- SrCu2(BO3)2 in I-42m: r²SCAN ∂Eg/∂p 7.7 meV/GPa, calculated bandgap volume deformation potential αV -0.47 eV, calculated derivative of the smallest direct gap with respect to ln V -0.59 eV, d ln M/d ln V 0.03, inverse volume compressibility 60.8 GPa
- NaNb3Cl8 in R-3m: r²SCAN ∂Eg/∂p -10.5 meV/GPa, calculated bandgap volume deformation potential αV 0.22 eV, calculated derivative of the smallest direct gap with respect to ln V 0.22 eV, d ln M/d ln V 0.81, inverse volume compressibility 21.0 GPa
- Ba7B4Se13 in C2/c: r²SCAN+rVV10 ∂Eg/∂p -63.9 meV/GPa, calculated bandgap volume deformation potential αV 2.11 eV, calculated derivative of the smallest direct gap with respect to ln V 1.94 eV, inverse volume compressibility 33.1 GPa
- C18H48Ge4Si in R3: r²SCAN+rVV10 ∂Eg/∂p 162 meV/GPa, calculated bandgap volume deformation potential αV -1.63 eV, calculated derivative of the smallest direct gap with respect to ln V -1.94 eV, inverse volume compressibility 10.1 GPa
- InGeAsS in P3m1: r²SCAN+rVV10 ∂Eg/∂p -98.9 meV/GPa, calculated bandgap volume deformation potential αV 2.51 eV, calculated derivative of the smallest direct gap with respect to ln V 1.95 eV, inverse volume compressibility 25.4 GPa
- Cu2HfTe2S in C2/m: r²SCAN ∂Eg/∂p -62.4 meV/GPa, calculated bandgap volume deformation potential αV 2.94 eV, calculated derivative of the smallest direct gap with respect to ln V 2.14 eV, inverse volume compressibility 47.2 GPa
- HfGe2O6 in C2/c: r²SCAN ∂Eg/∂p 39.4 meV/GPa, calculated bandgap volume deformation potential αV -3.53 eV, calculated derivative of the smallest direct gap with respect to ln V -4.55 eV, inverse volume compressibility 89.6 GPa
- Pb6O4(BO3)(NO3) in Pmmn: r²SCAN+rVV10 ∂Eg/∂p -161 meV/GPa, calculated bandgap volume deformation potential αV 5.87 eV, calculated derivative of the smallest direct gap with respect to ln V 5.90 eV, inverse volume compressibility 36.5 GPa